DFT results

Formula	Case	Method	Remark	Result
amorphous In-Ga-Zn oxide (In:Ga:Zn = 3:1:1)	In atom (with a share of the trapped electrons; neighbours O at 2.14, 2.15, 2.16 and 2.25 Å; nearest metal Zn at 2.55 Å; 2.93 Å from the defect) at interstitial H (charge -1; as a hydroxyl; nearest metals Ga at 2.5 Å, In at 2.7 Å, Ga at 2.7 Å, In at 2.9 Å and Ga at 3.1 Å)	HSE06 ΔSCF on r2SCAN geometries	not checked against measurements; a learned potential made the glass; it may ionize in a larger cell; metals trap two of the electrons, and in HSE06 such forms are almost never as stable as charge +1; includes a lasting rearrangement of the glass; without the cell's charged background, about 0.2 eV higher per unit of positive charge	indium 3d core-level binding energy minus its mean value in the film without defects -0.57 eV
neutral Si–O bond hydrolysis in Si(OH)2F–OSi(OH)3 (SiO2 cluster model) in water	in neat water with 6 additional explicit waters, associative route	r2SCAN-D4/SMD//B3LYP-D4	this method missed its lab check	Gibbs energy of activation at 25 °C taken as the largest increase from the reactants or any preceding minimum 47.4 kJ mol⁻¹; log10 of the pseudo-first-order Eyring rate constant per bond in s⁻¹ at 25 °C in pure water 4.5
amorphous oxide with a metal composition of In:Ga:Zn = 4:1:1	In atom (bonded to 6 O; 3.26 Å from the defect) at interstitial H (charge -1; as a hydroxyl; nearest metals Zn at 2.4 Å, In at 2.6 Å, In at 2.7 Å, In at 3.0 Å and In at 3.3 Å)	DFT-r2SCAN	such values missed their lab check, which had only other elements; a learned potential made the glass; metals trap two of the electrons, and in HSE06 such forms are almost never as stable as charge +1; includes a lasting rearrangement of the glass	¹¹⁵In quadrupolar coupling constant C_Q -230 MHz; η (EFG) 0.56
atomic N adsorbed on Ru(0001) precovered with 1.9 (Cp) per nm²	1.59 nm² cell	r2SCAN+rVV10//rev-vdW-DF2	the same calculation in rev-vdW-DF2 missed its lab check on clean surfaces	formation energy with NH3(g) and H2(g) as reference states -0.34 eV
uncovered (110) face of tungsten	Si atom (bonded to N and H, and to 3 W of the surface) of intact adsorbed SiH3(NiPr2), adsorbate coverage of 0.88 per nm²	r2SCAN on r2SCAN+rVV10 geometries	partly dissociated, with a bond stretched by over 18%; at best metastable, as a reacted form is lower	Bader charge on Si in the ground state 1.71 e; Bader charge on core-ionised Si, counting the hole's positive charge 0.82 e; Bader electrons gained by the adsorbate upon core-hole creation (overestimates the charge transfer) 1.45
free-standing (001) slab of polar orthorhombic (Pca21) Hf0.5Zr0.5O2 with 6 cation layers	polar c axis, alternate Hf and Zr layers, 1 × 2 in-plane cell, OH⁻/H⁺ passivation (2 of each, OH⁻ on the positive face, H⁺ on the negative face), 2 Ga-for-Hf substitution and 1 O vacancy per 53 Å² cell, dopants in the middle of the film	r2SCAN+rVV10	not checked against measurements; the doped film is only metastable; includes a lasting rearrangement of the host	mean change on doping in the bond vectors of cation layer 1, counted from the polarization's positive face 0.02 angstrom; mean change on doping in the bond vectors of cation layer 2, counted from the polarization's positive face 0.04 angstrom; mean change on doping in the bond vectors of cation layer 3, counted from the polarization's positive face 0.09 angstrom; mean change on doping in the bond vectors of cation layer 4, counted from the polarization's positive face 0.45 angstrom; mean change on doping in the bond vectors of cation layer 5, counted from the polarization's positive face 0.57 angstrom; mean change on doping in the bond vectors of cation layer 6, counted from the polarization's positive face 0.52 angstrom
γ-InSe (R3m) with 3.12 % of the Se atoms substituted by Br, i.e. 5.3×10²⁰ Br per cm³	bulk layered crystal, periodic array of neutral dopants, site beside 3 In (in its layer's upper half, along z), at the undoped r2SCAN+rVV10 lattice, a competing form, site symmetry m	r2SCAN+rVV10	not checked against measurements	total-energy difference from the preferred dopant configuration with site point group 3m 0.02 eV; mean radius R_1 of the first coordination shell of Br 2.958 angstrom; smallest first-neighbour distance around bromine 2.727 angstrom; longest Br nearest-neighbor bond length 3.420 angstrom; off-centre displacement of bromine 0.21 angstrom; net magnetisation per impurity atom 1 Bohr magnetons
m-HfO2(-111) fluorinated to 18.3 F per nm²	reaction Hf* + F* + C2H6(g) → Hf(C2H5)* + HF(g) at a top Hf atom (originally bonded to 6 F; already out on the surface, 6.3 Å from its lattice site), reconstructed surface, 1.31 nm² cell	ωB97M-V//r2SCAN+rVV10	not checked against measurements; the surface has many rebuilt forms, and lower ones may exist; the surface is metastable, as it has a lower form	reaction energy of ligand uptake 2.32 eV